Simulation summary

When a (112̄0)-oriented Al₄PdSi surface (R3̄m) (4.2 Å thick film) is calculated with r²SCAN, the surface energy σ is 1.2 J/m^2.
When a film with its surfaces parallel to the (100) planes of InAg₅Sr (ca. 7 Å thick) is calculated with r²SCAN, the electron work function is 4.0 eV.
We ran GAM on Sn on the Ti site in Zn₃Ti₃N (Fd3̄m) (1 out of 12) (remark: doubtful: it includes the strain energy of another functional's geometry) and found that its ΔE_sub is 2.1 eV.
We ran DSH+SOC on RuPS (P2₁/c) and found that its calculated largest energy gap near the Fermi level is 1.185 eV and its calculated gap between the highest occupied and lowest unoccupied levels is 1.185 eV.
When Al₈Rh₅Ir (P2/m) is calculated with r²SCAN, the cell volume per atom is 15 Å³ per atom.
We ran HSE06 on a (100)-oriented Hg₂CdSe₂Te surface (Cmc2₁) (6.6 Å thick film) and found that its CBM depth below vacuum is 3.8 eV.
We ran optB86b-vdW on W on the Ti site in IrTiSi (Pnma) (1 out of 8) (remark: doubtful: it includes the strain energy of another functional's geometry) and found that its ΔE_sub is 1.6 eV.
When a (112̄0)-oriented PtRuBaO₆ surface (P312) (5.3 Å thick film) is calculated with HSE06, the calculated E_g^dir is 1.905 eV and the maximum site-projected spin moment is 0.886 μ_B.